Computed values

[r²SCAN] F7Na2Ni2Rb (I4/mmm): magnetic moment = 0.00 μB per atom
[GGA-PBE] FePt2Ni (P4/mmm), +1% uniaxial strain along [001]: magnetic moment = 1.17 μB per atom